{"formula": "UMo2Ir17", "sg": "R-3m, No. 166", "xc": "r2SCAN meta-GGA", "net moment [μB/atom]": 0.00}
{"formula": "Ca2CeScO5", "sg": "Cmcm, No. 63", "xc": "r2SCAN+U", "volume [Å³/atom]": 13.6}